Calculated properties

Task: estimate the DFT-LDA result for InRh2Ti2 in P4/mbm.
Answer: density of states within about 0.2 eV of the Fermi level 0.777 states/eV per atom

Task: estimate the BEEF-vdW result for PtAgRu6 in P4/mmm.
Answer: formation energy 0.34 eV/atom

Q: What does MS2 give for Ga6PdBa in P4/mmm (remark: doubtful: it includes the strain energy of another functional's geometry)?
A: The formation energy is -0.50 eV/atom.

Task: estimate the r2SCAN meta-GGA result for Pt3MnO6 in Cmmm (remark: not the ground state).
Answer: magnetic moment 0.50 μB/atom

Task: estimate the r2SCAN meta-GGA result for NiW4 in I4/m (-2% equibiaxial strain in (001)).
Answer: strain normal to the (001) plane 2.603 %

Q: What does r2SCAN meta-GGA give for AgLuO2 in P6_3/mmc (under +2.25% shear between [0001] and [1-100]) (remark: doubtful)?
A: The hole mass (harmonic mean over directions) is 1.377 m_e.

Q: What does MACE-MPA-0 (machine-learned potential) give for Mn2SSe in I4_1/amd (remark: not the ground state)?
A: The elastic constant C44 is 24.52 GPa, the Poisson's ratio (Hill average) is 0.263, the longitudinal speed of sound in a polycrystal is 4.348 km/s, the transverse speed of sound in a polycrystal is 2.467 km/s and the elastic Debye temperature is 307.9 K.

Task: estimate the HSE06 hybrid DFT result for chalcopyrite GaAgS2.
Answer: theoretical smallest direct gap 2.273 eV
When GaAgS2 (I-42d) is measured, the band gap is 2.76 eV (chalcopyrite).

Q: What does DFT-LDA give for BiAgTe2 in P4/mmm (remark: doubtful: it includes the strain energy of another functional's geometry)?
A: The energy relative to the R3m structure is -85.58 meV/atom.

Q: What does r2SCAN meta-GGA give for K2N2Cl in C2/m (uniaxially strained by +0.75% along [100])?
A: The volume is 23.5 Å³/atom.

Q: What does r2SCAN meta-GGA give for Al5Ti4Ir in P4/mmm?
A: The bulk modulus is 135 GPa.

Q: What does GGA-PBEsol give for TaMoTiC3 in P3m1?
A: The density of states within about 0.2 eV of the Fermi level is 0.392 states/eV per atom.

Task: estimate the SevenNet-l3i5+D3(BJ) (machine-learned potential) result for Be2CdMgSe4 in P3m1.
Answer: bulk modulus 58 GPa

Task: estimate the GGA-PBEsol result for Cd3HgS4 in R3m.
Answer: theoretical smallest direct gap 0.434 eV

Q: What does r2SCAN+rVV10 give for Cd3FeLu4 in P4/mmm?
A: The volume is 21.8 Å³/atom.

Q: What does GGA-PBEsol give for InFeO4 in I4_1md?
A: The magnetic moment is 0.00 μB/atom.